{"compound": "a-HfSiO4 covered by largely disordered La3Os", "method": "r2SCAN with HSE06 band edges", "remark": "a learned potential made the glass; doubtful", "p-SBH [eV]": 5.156}
{"compound": "orthorhombic AuSn4(001) on a cubic RbBr(100) substrate", "method": "r2SCAN+rVV10 with HSE06 band edges", "remark": "this method failed a lab check: a barrier's change between two metals on one substrate", "n-SBH [eV]": 2.58, "p-SBH [eV]": 2.78}
{"compound": "rhombohedral Sb2Te3(0001) deposited on pyrochlore La2Zr2O7(110)", "method": "r2SCAN+rVV10", "separation work [J/m²]": 0.26, "shortest interatomic distance across the interface [angstrom]": 3.21, "interface dipole [eV]": -0.02}
{"compound": "Cd(0001)/Hf-terminated SrHfO3(010)", "method": "r2SCAN+rVV10 with HSE06 band edges", "n-SBH [eV]": 2.32}
{"compound": "hexagonal InN(11-20)/orthorhombic SiSe2(010)", "method": "r2SCAN+rVV10 with HSE06 band edges", "VBO (InN relative to SiSe2) [eV]": 0.99, "CBO (InN relative to SiSe2) [eV]": -0.99}
{"compound": "P4/nmm LaOBr(001) on Fm-3m Au(100)", "method": "r2SCAN+rVV10", "remark": "this method missed its lab check", "static dielectric constant ε⊥ of the film perpendicular to its plane": 11.1}
{"compound": "Lu3Ba on amorphous HfSiO4", "method": "r2SCAN meta-GGA", "remark": "a learned potential made the glass", "separated-electrode WF [eV]": 2.291, "unrelaxed Wad [J/m²]": 2.863}
{"compound": "perovskite YScO3(100) deposited on cubic Ir(100)", "method": "r2SCAN+rVV10", "remark": "this method missed its lab check", "static dielectric constant ε⊥ of the film perpendicular to its plane": 20.2}
{"compound": "SiGe (Ge fraction 0.84375)/Si heterostructure, pseudomorphic on Si(110)", "method": "HSE06 + spin-orbit coupling", "CBO (Si relative to Si0.15625Ge0.84375) [eV]": -0.140, "VBO (Si0.15625Ge0.84375 relative to Si) [eV]": 0.900, "calculated Eg(Si0.15625Ge0.84375) [eV]": 0.362, "calculated Eg(Si) [eV]": 1.123}
{"compound": "tetragonal FePt(100) deposited on monoclinic Y2Si2O7(110)", "method": "r2SCAN+rVV10", "remark": "this method failed a lab check: work of separation", "separation work [J/m²]": 1.05}
{"compound": "2D heterostructure PdS2/SnSe2", "method": "r2SCAN+rVV10 with HSE06 band edges", "remark": "this method failed a lab check: barrier for holes", "VBO (SnSe2 relative to PdS2) [eV]": -0.297}
{"compound": "delafossite PtCoO2(01-12) on a cubic BP(111)B substrate", "method": "r2SCAN+rVV10 with HSE06 band edges", "remark": "this method failed a lab check: a barrier's change between two metals on one substrate", "n-SBH [eV]": 1.33, "p-SBH [eV]": 0.62}
{"compound": "amorphous SiO2/largely crystalline HfO2 with an oxide layer of 75% Ta and 25% Pm", "method": "r2SCAN with HSE06's opening", "remark": "a learned potential made the glass; 4f levels left out", "calculated slab energy gap (Ec − Ev) [eV]": 4.762}
{"compound": "Cd(0001)/MoO2(010)", "method": "r2SCAN+rVV10", "interlayer distance at the interface [angstrom]": 2.26}
{"compound": "GaAs/In0.375Al0.1875Ga0.4375As0.125P0.8125Sb0.0625 heterostructure, pseudomorphic on GaAs(001)", "method": "HSE06 + spin-orbit coupling", "CBO (In0.375Al0.1875Ga0.4375As0.125P0.8125Sb0.0625 relative to GaAs) [eV]": 0.273, "VBO (GaAs relative to In0.375Al0.1875Ga0.4375As0.125P0.8125Sb0.0625) [eV]": 0.308, "calculated Eg(GaAs) [eV]": 1.304, "calculated Eg(In0.375Al0.1875Ga0.4375As0.125P0.8125Sb0.0625) [eV]": 1.885}
{"compound": "La3S4/H-terminated diamond(100)", "method": "r2SCAN meta-GGA", "interfacial energy [J/m²]": 1.00}